Compound; System; Method; Remark; Result
clean Si(001)-(2×1) with rebonded SB steps; reaction GeH4(g) → GeH3* + H* (dissociative adsorption) at two neighbouring rebonded atoms at a step's foot (bare Si and bare Si), surface cell area 4.73 nm²; rev-vdW-DF2//r2SCAN+rVV10; "not checked against measurements; a structure isn't fully relaxed; its electronic state is in doubt; the steps were kept buckled, though a level form with spins is lower in some methods"; energy of the product relative to the separated reactants -2.28 eV
TiN(111) with a full monolayer of O at the next-layer N lattice sites and 1/3 ML H bonded to O; reaction O-H* + Ru(EtCp)2 → O-Ru(EtCp)* + EtCpH (Ru(EtCp)2 = bis(ethylcyclopentadienyl)ruthenium), 0.93 nm² surface unit cell; rev-vdW-DF2//r2SCAN+rVV10; not checked against measurements; "reaction energy from the separated reactants to the adsorbed products 0.71 eV; ΔE_rxn (separated reactants → separated products) 1.05 eV; E_des of the gaseous product 0.33 eV"
the reaction CHCCHCC* → CCCHCC* + H* on Al/Ni-terminated NiAl(110); -; rev-vdW-DF2; not checked against measurements; ΔE of reaction with adsorbates at infinite separation 0.24 eV
bare W(110); "reaction [S]* + HfCpCl3 → Cl* + [S]Hf(C5H5)Cl2* (HfCpCl3 = trichloro(cyclopentadienyl)hafnium) at a full inhibitor layer of butanethiol (bound by BuSH → C4H9* + S* + ½ H2; 2.7 per nm²), 1.48 nm² cell"; optB88-vdW//r2SCAN+rVV10; "not checked against measurements; the separated products may be too high"; ΔE_rxn (separated reactants → separated products) 3.44 eV
elementary step SiH2F2* + * → SiHF2* + H* on Mo(110); -; r2SCAN+rVV10//rev-vdW-DF2; not checked against measurements; ΔE of reaction with adsorbates at infinite separation -0.21 eV
reaction Al(CH3CH(CH2)CH3)2(EtCp)* → Al(CH3CH(CH2)CH3)2* + (EtCp)* on Al-terminated RuAl(100); -; r2SCAN+rVV10//rev-vdW-DF2; this method puts whole depositions too far uphill; ΔE of reaction with adsorbates at infinite separation 0.06 eV
bare cubic TaN(100), distorted; reaction MoO2Cl2 → MoO2Cl* + Cl*, 1.54 nm² surface unit cell; rev-vdW-DF2//r2SCAN+rVV10; "not checked against measurements; a structure isn't fully relaxed; its electronic state is in doubt; the ideal slab's distortion is peculiar to this cell; the product is barely a minimum"; reaction energy from the separated reactants to the adsorbed products -4.95 eV
glassy SiO2; reaction Si-O + H2 → Si-H + H-O of one molecule with one Si-O bond, single typical site: bond length 1.63 Å, Si under attack with 4 O neighbors, departing O with 2 Si neighbors and a bond angle of 142°; r2SCAN on r2SCAN+rVV10 geometries; "the same calculation in r2SCAN+rVV10 missed its lab check on reaction energies; a learned potential made the glass"; E(product) − E(empty glass) − E(free molecule) 1.49 eV
amorphous HfO2 with 6.7 OH per nm²; "reaction O-H* + HfCp(NMe2)3 → O-Hf(C5H5)(NMe2)2* + HNMe2 (HfCp(NMe2)3 = (cyclopentadienyl)tris(dimethylamido)hafnium) at a full inhibitor layer of acetylacetone (enol) (bound by Hacac + OH* → C5H7O2* + H2O; 3.3 per nm²), less one molecule per cell,, 1.19 nm² cell"; optB88-vdW//r2SCAN+rVV10; "not checked against measurements; a surface atom is drawn up, over an unknown barrier; one patch of a glass that a learned potential made"; "reaction energy from the separated reactants to the adsorbed products -0.26 eV; ΔE_rxn (separated reactants → separated products) -0.57 eV"
bare (100)-oriented MgO substrate; etch step F2(g) → F (on 1 Mg and 1 O) + F (on 1 Mg) (F2 breaking its F-F bond), 1.41 nm² supercell; r2SCAN+rVV10; not checked against measurements; E(product) − E(separated reactants) -1.54 eV
reaction Rh(EtCp)(chd)* + O* → Rh(cyclo[C(CHCH3)CHCHCHCH])(chd)* + OH* on Rh(111); chd: 1,3-cyclohexadiene; RPBE//rev-vdW-DF2; this method puts whole depositions too far uphill; ΔE of reaction with adsorbates at infinite separation -0.57 eV
the reaction MoCl5* + SiH3* → MoCl4* + SiH3Cl* on Si-terminated tetragonal MoSi2(112); -; r2SCAN+rVV10//rev-vdW-DF2; this method puts whole depositions too far uphill; ΔE of reaction with adsorbates at infinite separation 0.69 eV